We ran PBEsol on ordered Zr0.5Ti0.5N (10-14) in No. 166 and found that its E_surf is 1.53 J/m².
We ran r²SCAN+rVV10 on RhSbSe (201) in No. 198 and found that its E_surf is 1.49 J/m².
When SbSc5Te5 (20-1) in No. 12 is calculated with r²SCAN+rVV10, the E_surf is 0.60 J/m².
When MoTiV (20-21) in No. 156 is calculated with r2SCAN, the E_surf is 2.48 J/m².
When the (21-30) surface of Mg38TeSe31S6 in P-6 is calculated with r2SCAN (remark: perhaps lowered by a distortion), the E_surf is 0.76 J/m².
When As2MgO6 (110) in No. 60 is calculated with r2SCAN, the E_surf is 0.55 J/m².
We ran r2SCAN on Nb2O7Sn (010) in No. 15 and found that its E_surf is 1.11 J/m².
We ran r2SCAN on the (201) surface of Nd2Ni2In in P4/mbm (no spin) and found that its E_surf is 1.04 J/m².
When XA-type CoFe2Si (210) is calculated with r2SCAN, the E_surf is 2.51 J/m².
When BaHfSe3 (101) in No. 62 is calculated with r²SCAN+rVV10, the E_surf is 0.67 J/m².
We ran r2SCAN on O4PtZn2 (10-1) in No. 13 (remark: may be polar) and found that its E_surf is 1.46 J/m².
We ran r2SCAN on ε-dititanium nitride (210) and found that its E_surf is 2.41 J/m².